Calculated properties

Within DFT (r2SCAN), the (110) surface of Au3Sn2Bi2 (C2/m) (4.0 Å film) is found to have a surface energy of 0.46 J/m2. Within hybrid DFT (HSE06), substitutional Sc on the Ti site in Zr$_{3}$TiWSi$_{3}$ (P-6c2) (1 in 4) is found to have a substitution energy of 0.50 eV.